DFT results

Compound	Space group	Method	V/N [Å3/atom]
RhSn4	Pmma	r2SCAN	24
Co3Fe2H5O10	P1, #1	r²SCAN+rVV10	8